Calculated properties

amorphous phase of In-Ga-Zn-O with 1:1:4 cation stoichiometry, Zn atom (bonded to 4 O; 3.86 Å from the defect) at an O vacancy holding two H (charge 0; as two H on metals; the missing O was bonded to 1 In and 3 Zn; nearest metals Zn at 1.9 Å, Zn at 2.1 Å, Zn at 2.3 Å, In at 2.6 Å and Zn at 3.1 Å) | LAK on r2SCAN geometries (remark: such values missed their lab check; a learned potential made the glass) | ⁶⁷Zn quadrupolar coupling constant C_Q: -24.0 MHz
O at an interstitial site in amorphous In-Zn oxide (In:Zn = 1:5 at. ratio), site optimized at q = 0 to a peroxide unit, with Zn neighbors 1.99, 2.01 and 2.30 Å from one O and 1.96 and 2.05 Å from the other | HISS (remark: a learned potential made the glass; not checked against measurements, and a related check on crystals missed; a single hole may be bound too weakly; one site in one model) | transition level ε(0/-1) measured down from the CBM: 0.12 eV | transition level ε(-1/-2) measured down from the CBM: 1.38 eV | transition level ε(0/-1) measured from the VBM: 2.69 eV | transition level ε(-1/-2) measured from the VBM: 1.43 eV
gas-phase complex formed between IrF₆ and HN(CH₃)₂ before protolysis releases HF and leaves Ir(N(CH₃)₂)F₅, 2S + 1 = 4 | PBE0-D3(BJ)//ωB97X-D3(BJ) (remark: not checked against measurements; strong spin-orbit coupling is left out) | enthalpy relative to the separated reactants at 298 K: -137.5 kJ/mol
B interstitial impurity inside a free-standing trigonal-prismatic (2H) MoSe₂ monolayer | HSE06 | stable charge state at midgap Fermi level: 0.00 e | most positive stable charge state: 1 e | lowest accessible stable charge state q: -1 e
PtCl + Cl⁺ + 2e⁻ channel in the electron ionization of gas-phase PtCl₂ | B2GP-PLYP-D3(BJ)//ωB97X-D3(BJ) (remark: not checked against measurements) | reaction threshold energy from thermochemistry at 0 K: 16.37 eV
bare m-HfO₂(1̄11) surface, surface O atom (bonded to 2 Hf, and to Si of the adsorbate; 0.1 Å above the adsorbate-free surface's top heavy atom) beside the adsorbed product of the step SiMe3(NMe2) → SiMe3* + NMe2*, adsorbed at a surface density of 0.76 × 10¹⁴ per cm² | r2SCAN+rVV10 (remark: the product may have lower forms) | min. O-Hf bond distance: 2.17 angstrom | largest bonded O–Hf distance: 2.20 angstrom | r(O_surf–Si_ads): 1.66 angstrom
amorphous phase of In-Ga-Zn-O with 4:2:3 cation stoichiometry, O atom (bonded to 1 In, 1 Ga and 2 Zn; 3.52 Å from the defect) at an O vacancy (charge +2; the missing O was bonded to 3 In and 1 Ga; nearest metals In at 2.0 Å, In at 2.4 Å, In at 2.7 Å, Ga at 2.9 Å and In at 3.2 Å) | r2SCAN (remark: such values missed their lab check; a learned potential made the glass) | ¹⁷O QCC (C_Q): -2.82 MHz | quadrupole asymmetry parameter η: 0.52
BN (F-43m), H on N's site, charge +1, 1 unpaired electron, no free-carrier scattering, 1e20 defects/cm³ | HSE06 (partly with r2SCAN force constants) + T-matrix and Boltzmann transport (remark: the same calculation in r2SCAN missed its lab check on dopants that give free carriers; the defect's scattering is probably a little low; leaves out scattering by the defect's spin or reorientation; from a small supercell, whose images affect the defect strongly) | LTC at 300 K with the defect modelled solely by changes in interatomic force constants: 288 W m⁻¹ K⁻¹
gas-phase dissociation PCl2(NEtMe) → PCl2 + NEtMe | ωB97M-V//ωB97X-D3(BJ) (remark: not checked against measurements) | bond dissociation energy D_0: 3.11 eV
gas-phase dissociative electron attachment e⁻ + GeH3(NEtMe) → GeH3 + NEtMe⁻ | B2GP-PLYP-D3(BJ)//ωB97X-D3(BJ) (remark: not checked against measurements) | reaction threshold energy from thermochemistry at 0 K: 2.46 eV
the gas-phase reaction Al(N(CH3)2)2(EtCp) → Al(cyclo[C(CH2CH2)CHCHCHCH])(N(CH3)2) + HN(CH3)2 | transition-state theory on r2SCAN-D4//PBE0-D3(BJ) with Lindemann falloff (remark: the same calculation in ωB97M-V missed its lab check on main-group rates; a bond opens before this saddle, over an unknown barrier) | log10 of an upper bound on the rate constant in s⁻¹ at 300 °C, in 100 Pa of N₂: -0.4
H-terminated Ge(100)-(2×1) with one H per dimer atom, reaction Ge-H* + BCl3 → Ge-BCl2* + HCl (ligand exchange on a hydrogen-ended surface), 1.28 nm² surface cell | transition-state theory on HSE06-D3(BJ)//r2SCAN+rVV10 (remark: not checked against measurements) | common logarithm of the rate constant in s⁻¹ for the adsorbed reactant to cross the barrier at 300 °C: 1.4 | common logarithm of the rate constant in s⁻¹ for the adsorbed reactant to cross the barrier at 400 °C: 3.2
H₂O₂-induced Ge–Si bond oxidation in aqueous medium for a cluster mimicking SiGe beneath a native oxide film (Ge(OSiH₃)(SiH₃)₂-SiH₃), 3 extra explicit H2O, [etchant] = 1 M, multistep oxidation pathway | ωB97M-V/SMD//B3LYP-D4 (remark: this method missed its lab check; ωB97M-V's barriers for Ge and SiGe are far above those from measured etch rates) | gas-phase electronic contribution to the activation free energy at 25 °C: -6.5 kJ/mol | ΔΔG‡_solv (continuum model, 25 °C): 42.2 kJ/mol | zero-point correction to the Gibbs free energy barrier at 25 °C: 6.1 kJ/mol | thermal enthalpy contribution to the Gibbs free energy of activation at 25 °C: -4.5 kJ/mol | -TΔS term in the Gibbs free energy barrier at 25 °C: 63.4 kJ/mol
hydroxylated bixbyite In₂O₃(111) surface with 3.4 bridging OH groups per nm², surface In atom (bonded to 5 O, and to N of the adsorbate; 1.0 Å below the adsorbate-free surface's top heavy atom) beside the adsorbed product of the step O-H* + Hf(NEtMe)4 → O-Hf(NEtMe)3* + HNEtMe, adsorbed at a surface density of 0.56 × 10¹⁴ per cm² | r2SCAN ΔSCF on r2SCAN+rVV10 geometries (remark: its lab check passed, but had no case like this; its calibration, in a metal, may not carry over; the product may have lower forms) | In 3d5/2 binding energy (referenced to the vacuum level of the adsorbate-free surface, calibrated to one measured line): 448.25 eV
an intermediate of the gas-phase ligand exchange ScBr3 + AlH3 → ScHBr2 + AlH2Br, singlet, with both the old and the new bonds | ωB97X-D3(BJ) | Sc–Br separation for the bond that undergoes scission in the reaction: 2.55 angstrom | MBO of the Sc–Br bond that breaks in the reaction: 0.68 | Al–H separation for the bond that undergoes scission in the reaction: 1.69 angstrom | MBO of the Al–H bond that breaks in the reaction: 0.48 | scandium–hydrogen distance for the bond that the reaction forms: 1.94 angstrom | Mayer bond order of the Sc–H bond formed in the reaction: 0.48
amorphous Ta₂O₅ with one added Cu atom, charge state +1, E_F at midgap, averaged over the lowest-energy site of each cell | HSE06 on r2SCAN geometries (remark: not checked against measurements; a learned potential made the glass) | dissolution energy with respect to a free Cu atom: -3.26 eV
layered hexagonal (held flat) GaN with Sc on 8.33% of the cation sites, clamped to the wurtzite phase's (0001) plane at +3% biaxial strain, one quasi-random Ga44Sc4N48 cell | r2SCAN+rVV10 (remark: not checked against measurements) | lattice parameter a: 3.302 angstrom | c lattice parameter: 4.739 angstrom
an isolated pair of neutral O and Sn atoms, lowest electronic state found, head-on collision, by centre-of-mass energy | scalar-relativistic LDA (remark: not checked against measurements) | minimum interatomic separation R_min in a collision at 1 eV: 1.384 angstrom | minimum interatomic separation R_min in a collision at 3 eV: 1.351 angstrom | minimum interatomic separation R_min in a collision at 10 eV: 1.266 angstrom | minimum interatomic separation R_min in a collision at 30 eV: 1.125 angstrom | minimum interatomic separation R_min in a collision at 100 eV: 0.898 angstrom | minimum interatomic separation R_min in a collision at 300 eV: 0.675 angstrom
gaseous GaHF2, name: difluorohydridogallium | CCSD(T)//ωB97X-D3(BJ) (remark: not checked against measurements) | adiabatic ionization energy (AIE) including structural rearrangement of the cation: 10.20 eV | adiabatic electron affinity E_ea: 0.93 eV | vertical detachment energy of the anion: 2.13 eV
the gas-phase ion-pair formation e⁻ + AlHBr → AlBr⁺ + H⁻ + e⁻ | PBE0-D3(BJ)//ωB97X-D3(BJ) (remark: not checked against measurements) | reaction threshold energy from thermochemistry at 0 K: 9.92 eV
strontium-doped tetragonal HfO₂ (space group P42/nmc) with Sr on 3.12% of its cation sites and compensating vacancies on 1.56% of its O sites, epitaxially strained to the (111) plane of the polar phase at +3% biaxial strain, in its own lowest-energy orientation, single Hf₃₁SrO₆₃ SQS | r2SCAN+rVV10 (remark: the tetragonal cell is distorted, and is tetragonal only on average) | average Bader charge per Sr atom: 1.61 e | average Bader charge per Hf atom: 2.73 e | average Bader charge per O atom: -1.37 e
single Rh adatom at an A-type step on Rh(111) with Ag in every other edge site | transition-state theory on PBEsol (remark: the same calculation in r2SCAN+rVV10 missed its lab check on barriers; the adatom is metastable, as it's lower once it enters or rearranges the surface; the added element's arrangement is assumed) | hop-over (roll-over) step-descent rate per path at 25 °C: 1.5e-11 s⁻¹ | hop-over (roll-over) step-descent rate per path at 100 °C: 7e-07 s⁻¹ | hop-over (roll-over) step-descent rate per path at 250 °C: 0.14 s⁻¹ | hop-over (roll-over) step-descent rate per path at 400 °C: 130 s⁻¹
amorphous SiO2 with 2.1 OSiMe3 and 2.1 OH per nm², surface Si atom (bonded to 4 O; 4.1 Å below the surface's top heavy atom; one of 6 alike) | r2SCAN ΔSCF on r2SCAN+rVV10 geometries (remark: its lab check passed, but had no case like this; one small patch, and a learned potential made the glass; the surface is metastable, as it has a lower form) | Si 2p3/2 XPS binding energy on the vacuum scale with single-line experimental calibration: 108.18 eV | Si 2p3/2 relative binding energy (substrate line set to zero): -0.21 eV | Si 2p3/2 BE shift from the substrate line (initial-state part only): -0.16 eV | final-state (screening) contribution to the Si 2p3/2 binding energy shift from the substrate line: -0.05 eV
scission by HF(aq) with HCl(aq) of the Si–N bond in the Si(NHSiH₃)₂F-NHSiH₃ cluster model of SiN_x, 3 extra explicit H2O, [preassociated etchant] = 1 M, associative mechanism | PBE0-D3(BJ)/SMD//B3LYP-D4 (remark: this method missed its lab check; in ωB97M-V/SMD it lies below a neighboring minimum, so is no barrier from that side) | Gibbs free energy of the fourth transition state (H transfer) relative to the separated reactants at 25 °C: -25.8 kJ/mol